DFT results

According to DFT-r2SCAN, Lu2Pt6B in Fm-3m has an atomic volume of 15.9 A^3/atom.